{"formula": "C18H18BNO", "sg": "P-1", "xc": "r2SCAN+SOC", "valence-band spin splitting Δ_v [meV]": 0.00, "spin-splitting coefficient α_VB [eV Å]": 0.00, "SOC-induced conduction-band spin splitting [meV]": 0.00, "spin-splitting coefficient α_CB [eV Å]": 0.00}
{"formula": "C10H4Br4N2", "sg": "Cc", "xc": "r2SCAN+SOC", "valence-band spin splitting Δ_v [meV]": 12, "SOC-induced conduction-band spin splitting [meV]": 0.00}
{"formula": "Li2YNpO6", "sg": "R-3, No. 148", "xc": "r2SCAN+SOC", "valence-band spin splitting Δ_v [meV]": 0.00, "spin-splitting coefficient α_VB [eV Å]": 0.00, "SOC-induced conduction-band spin splitting [meV]": 0.00, "spin-splitting coefficient α_CB [eV Å]": 0.00}
{"formula": "thallium bismuth ditelluride (TlBiTe2)", "sg": "R-3m, No. 166", "xc": "r2SCAN+SOC", "valence-band spin splitting Δ_v [meV]": 0.00, "spin-splitting coefficient α_VB [eV Å]": 0.00, "SOC-induced conduction-band spin splitting [meV]": 0.00, "spin-splitting coefficient α_CB [eV Å]": 0.00}